DFT results

Crystal; Space group; Method; ΔEf [eV atom⁻¹]
RbHg2FeF8; P-1; r2SCAN+U; -2.16
Nb3GeN; Cmcm; r²SCAN; -0.84
Li4Mn3Cr(PO4)4; Pm; r2SCAN+U; -2.50
NaSr3Br7; Cmcm; r2SCAN+rVV10; -2.25
Na2NpGeO6; P42/m; r²SCAN; -2.45
CsIBr2 (cesium dibromoiodate(I)); R-3m; r2SCAN+rVV10; -1.02
La4Zn3O9; Pnma; r²SCAN; -2.86
CrFeIr; P-6m2; r²SCAN; -0.10
As2OS2; P-1; r2SCAN+rVV10; -0.48
Ti13Te24; P-1; r2SCAN+rVV10; -0.84
BeMnSe2; I-42d; r²SCAN; -0.91
Ba2ZnFe2F14; Pc; r2SCAN+U; -2.87
Pd6GaSn2; P-62m; r²SCAN; -0.56
Ca4Zn3Si; Pmm2; r²SCAN; -0.34
Li3Mn3RhS8; R-3m; r²SCAN; -1.01
Ti2Fe3Ge; R-3m; r²SCAN; -0.36
C12H9Br3N2Zn; P-1; r2SCAN+rVV10; -0.10
Sr6Cu3P5; P42mc; r2SCAN+rVV10; -0.95
VRh2Ir8; C2/m; r²SCAN; -0.19
CeCoGa; C2/m; r²SCAN; -0.52
CuAu2Zn; I4/mmm; r²SCAN; -0.15
Ti2RuIr; P4/mmm; r²SCAN; -0.87
AgCuCdSiSe4; I-4; r²SCAN; -0.45
K2AgAuTe2; P-6m2; r2SCAN+rVV10; -0.73